Simulation summary

compound	symmetry	method	remark	result	experiment
MnNi	P4/mmm	optB86b-vdW	in its own antiferromagnetic order	magnetic moment 0.00 Bohr magnetons per atom	-
cubic Laves phase NdIr$_2$	-	optB86b-vdW	-	lattice parameter along the a axis 7.643 Å	a = 7.605 Å (C15 Cu2Mg type)